Q: What does r²SCAN give for the (110) surface of Fe5Co3PtNi (space group P4mm) (5.8 Å film)?
A: The density of states within about 0.2 eV of the Fermi level is 0.548 states/eV per atom, the spin polarisation near the Fermi level is -54.42 % and the largest spin moment on one atom is 3.349 μB.

Task: estimate the GGA-PBEsol result for a (100) slab of SrPdAuSi2 (space group I-4m2) (8.7 Å thick layer).
Answer: density of states within about 0.2 eV of the Fermi level 0.581 states/eV per atom

Q: What does HSE give for a (10-10)-oriented slab of Y3PdAl3Si2 (≈12-Å-thick layer, indices in the ordered crystal's lattice basis)?
A: The density of states within about 0.2 eV of the Fermi level is 0.192 states/eV per atom.

Q: What does r²SCAN+SOC give for a (010) slab of CaIr2B2 (space group Fddd) (9.2 Å thick layer)?
A: The density of states within about 0.2 eV of the Fermi level is 0.381 states/eV per atom.

Task: estimate the PBEsol+SOC result for UPt3 (space group P63/mmc) (remark: doubtful).
Answer: density of states within about 0.2 eV of the Fermi level 1.753 states/eV per atom, largest spin moment on one atom 0.835 μB and largest orbital moment on one atom, in size 1.306 μB
Experimentally, it has an ordered moment of 0.02 μB (MgCd3 type, for U, approximate value, neutron diffraction).

Task: estimate the HSE result for CoMoP2 (space group P63/mmc) (remark: doubtful).
Answer: density of states within about 0.2 eV of the Fermi level 0.375 states/eV per atom

Q: What does HSE give for the (100) surface of SrPtAl2Si (space group I4mm) (10.5 Å film) (remark: doubtful)?
A: The density of states within about 0.2 eV of the Fermi level is 0.277 states/eV per atom.

Q: What does GGA-PBEsol give for a (100) slab of Ca2Pd2Cu (space group Immm) (4.2 Å thick layer) (remark: doubtful)?
A: The density of states within about 0.2 eV of the Fermi level is 0.539 states/eV per atom.

Task: estimate the HISS result for the (110) surface of Ca5Ag (space group P4/mmm) (5.3 Å film).
Answer: density of states within about 0.2 eV of the Fermi level 0.742 states/eV per atom

Q: What does r²SCAN give for the (001) surface of BaAsF (space group Cmcm) (10.7 Å film)?
A: The density of states within about 0.2 eV of the Fermi level is 0.170 states/eV per atom.

Task: estimate the HSE result for CaCuPtGe2 (space group I-4m2).
Answer: density of states within about 0.2 eV of the Fermi level 0.371 states/eV per atom

Q: What does AM05 give for a (10-10) slab of BaLa2Se3 (space group P-3m1) (11.3 Å thick layer)?
A: The density of states within about 0.2 eV of the Fermi level is 0.660 states/eV per atom.

Q: What does vdW-DF-cx give for a (101) slab of Zr3Fe2Rh (space group P4/mmm) (12.0 Å thick layer)?
A: The density of states within about 0.2 eV of the Fermi level is 0.915 states/eV per atom, the spin polarisation near the Fermi level is -0.67 % and the largest spin moment on one atom is 2.558 μB.

Task: estimate the HSE result for a (10-11)-oriented slab of Mg8Ag6Sn (≈13-Å-thick layer, indices in the ordered crystal's lattice basis).
Answer: density of states within about 0.2 eV of the Fermi level 0.351 states/eV per atom

Task: estimate the HISS result for a (100) slab of Mg3Ru (space group I4/mmm) (10.2 Å thick layer) (remark: doubtful: the cell's symmetry or starting geometry may have kept it from a lower structure).
Answer: density of states within about 0.2 eV of the Fermi level 0.420 states/eV per atom

Task: estimate the GGA-PBEsol result for a (100) film of Au2Ag12In5 (about 13 Å thick (on the ordered crystal's own axes), with Sn for the outermost In).
Answer: density of states within about 0.2 eV of the Fermi level 0.348 states/eV per atom